First-principles data

rMS-RPBEl predicts that MnTe2 (R-3m) (-0.8% biaxial strain in the (0001) plane) has a D(E) averaged from about 0.2 eV below to about 0.2 eV above E_F of 0.435 states/eV per atom, a degree of spin polarisation around E_F of 59.86 % and a maximum local spin moment of 3.354 μB. Experimentally, unstrained MnTe2 (pyrite, Pa-3) has an ordered moment of 5 μB (for Mn).